When the MgSnN2 (11-20) surface (R3m) (3.4 Å thick film) is calculated with PBEsol, the surface energy is 1.25 J m-2. When Sb substituting for Te in PbSnSeTe (R3m) (14.3% Sb) is calculated with PBEsol, the calculated E_gap (HOMO-LUMO) is 0.000 eV. We ran PBE on silicon replacing antimony (Si_Sb) in Ni3Sn2Sb2 (C2/m) (doped with 10% silicon, biaxially strained by -1% in the ordered crystal's own (001) plane) and found that its density of electronic states g(E) within roughly 0.4 eV on either side of the Fermi level is 0.438 states/eV per atom. We ran r2SCAN on the (100) surface of RbAuI3 (C2/m) (11.7 Å film) and found that its ionization energy is 5.38 eV.